- CsRbO6Cl2 in R3m, rhombohedral: PBE0@PBE calculated bandgap energy 7.81 eV
- mitrofanovite Pt3Te4 in R-3m, neutral Pt vacancy (next to 3 Pt and 3 Te), 28-atom cell, Te-rich: PET-OMAD-S (machine-learned potential) E_f 1.09 eV
- GeSiN2O in P21, monoclinic, (100) face, slab thickness = 9.7 Å: HSE06@PBE calculated minimum direct energy gap 4.386 eV
- Tl2Ti2AsPSe10 in Cm: rev-vdW-DF2 calculated minimum direct energy gap 0.686 eV
- 3R-MoSe2 in R3m, rhombohedral, ultrathin sheet, thickness of 2 layers: PBE+D3(BJ) calculated minimum direct energy gap 1.469 eV [experiment: bulk MoSe2 (P63/mmc): smallest direct gap 1.42 eV (bulk)]
- CrTe, slab model of the (10-10) surface, roughly 10 angstroms thick: HSE06 (remark: doubtful: this k-mesh is coarse for a metal) vacuum work function 4.78 eV
- orthorhombic NiGe in Pnma, orthorhombic, (100) face, slab thickness = 10.7 Å: revPBE average DOS within approximately ±0.2 eV of the Fermi level 0.440 states/eV per atom
- Ga2AlAs2Sb in Imm2, orthorhombic, (010) face, slab thickness = 10.3 Å: PBEsol surface energy 0.64 J/m^2
- Cd9ZnHg2S12 in Cm: Stillinger-Weber (force field) isotropic shear modulus μ (Hill approximation) 37.42 GPa, Young's modulus E in the Hill approximation 93.80 GPa, maximum zone-centre vibrational frequency of the computational cell 412.6 cm⁻¹, E_mix (ref. Cd3ZnS4 and Cd3HgS4, both Cm) -0.877 meV per atom, Poisson's ratio νH in the Hill approximation 0.253, longitudinal acoustic velocity (polycrystalline average) 4.634 km/s
- Sc4S3Se3, Pb-for-Sc substitution (next to 4 S and 2 Se) in a sheet, 1/8 substitution: PBE substitution energy E_sub 4.16 eV
- Sc5Si3 in P63/mcm, hexagonal, Ti-for-Sc substitution (8-fold site), 5% Ti substitution: r2SCAN (remark: doubtful: the average over energy may be far from the value at the Fermi level itself, and can even change the other way) average DOS within approximately ±0.4 eV of the Fermi level 0.643 states/eV per atom
- Sb4AsTe4Br in Cm, monoclinic, ultrathin sheet, 1-layer-thick film: PBE+D3(BJ) mean nearest-neighbour (NN) spacing 2.900 Å, z_max − z_min of the atomic positions 7.579 Å, a-axis length 4.162 Å, unit-cell parameter b 7.171 Å
- EuGeN2 in P3m1, trigonal, (11-20) face, slab thickness = 3.5 Å: PBEsol largest atomic spin magnetic moment 6.493 Bohr magnetons
- RuCuAl4 in P4/mmm, neutral Ru vacancy, 24-atom cell, from the pure elements: PET-OMAD-S (machine-learned potential) E_f 2.35 eV
- InTe in I4/mcm, tetragonal, Br-for-Te substitution, +1% (001) epitaxial strain, dopant fraction 1/16: PW91 (remark: doubtful: it includes the strain energy of another functional's geometry) substitution energy E_sub -0.16 eV
- Zn6SSe5 in P1, neutral S-on-Zn antisite (site 3 of 6), 24-atom cell, from the pure elements: LDA (remark: doubtful: it includes the strain energy of another functional's geometry) E_f 3.18 eV
- Ca2VN3 in C2/c, monoclinic, (001) face, slab thickness = 11.5 Å: PBE (remark: doubtful: it includes the strain energy of another functional's geometry) surface energy 1.08 J/m^2
- Co3Pd in Pmmm, (110) surface, 6.2 Å film: MACE-MPA-0 (machine-learned potential) surface energy 1.74 J/m^2
- CrFeNiCu in P4mm, (110) surface, 6.9 Å film: PBEsol spin polarisation of the electronic states near the Fermi level -24.60 %, largest atomic spin magnetic moment 2.842 Bohr magnetons
- SrAlGe in P-6m2: TPSS average DOS within approximately ±0.4 eV of the Fermi level 0.405 states/eV per atom
- MgZn3O4 in P3m1, trigonal, In-for-Zn substitution (site 1 of 3), 16.7% In substitution: r2SCAN calculated energy gap between occupied and unoccupied states 0.000 eV
- cotunnite-type CaH2 in Pnma, orthorhombic, La-for-Ca substitution, 1/8 substitution: PBEsol+U (remark: doubtful) total spin magnetic moment of the cell 0.399 Bohr magnetons, largest atomic spin magnetic moment 0.069 Bohr magnetons
- In3GaAs4 in P-43m, neutral In vacancy, 32-atom cell, from the pure elements: PBE+D3 (remark: doubtful: it includes the strain energy of another functional's geometry) E_f 3.45 eV
- TaSiC2 in P-4m2, tetragonal, P-for-C substitution, 1/16 substitution: PBE a-axis length 3.254 Å, unit-cell edge length c 4.853 Å, mean dopant–neighbour distance over the 4 closest atoms 2.411 Å, change in average atomic volume 2.671 %
- CsHgSb in P63/mmc, hexagonal, Ge-for-Sb substitution, 1/8 substitution: PW91 (remark: doubtful: the moment doesn't fit the electron count, so bands are partly filled on this k-mesh) total spin magnetic moment of the cell 0.557 Bohr magnetons, largest atomic spin magnetic moment 0.127 Bohr magnetons
- B2 BeNi, (110) face, slab thickness = 5.5 Å: r²SCAN+rVV10 surface energy 2.79 J/m^2
- Ni3Fe in I4/mmm, tetragonal, (100) face, slab thickness = 3.5 Å: PBEsol vacuum work function 4.87 eV
- Mo2NbReS8, ultrathin sheet: PBEsol electron affinity χ 4.32 eV
- TiVO3 in R3c, rhombohedral: PBEsol (remark: not the ground state; doubtful: the moment doesn't fit the electron count, so bands are partly filled on this k-mesh) calculated energy gap between occupied and unoccupied states 0.000 eV
- HgCdS2 in P63mc, hexagonal, (10-10) face, slab thickness = 10.8 Å: HSE06@PBE electron affinity χ 4.71 eV
- HfZrS3Se in Pm: PBE+D3(BJ) a-axis length 5.846 Å, unit-cell parameter b 3.644 Å, unit-cell edge length c 6.307 Å
- Cs3Cu2AuZr3N6 in C222, orthorhombic: PBEsol (remark: doubtful: the gap is so narrow that the bands may be inverted) harmonic mean of the directional hole effective masses 1.455 m₀